Computed values

| crystal | symmetry | method | remark | result | expt. |
|---|---|---|---|---|---|
| orpiment (As2S3) | - | DFT (LDA) | doubtful: it relaxed to a cell whose proportions differ from the given one's by over 8% | formation energy -0.2 eV/atom | formation enthalpy -96.2 kJ/mol (orpiment, 298.15 K) |
| Cd2Sn2S3Se | Cm | DFT-r2SCAN | - | formation energy -0.6 eV/atom | - |
| CaClBr | P21/m | BLYP | - | computed Eg 5.0 eV | - |
| Y3ScCu4Si4 | C2/m | PET-OMat-S (machine-learned potential) | - | bulk modulus B 94 GPa | - |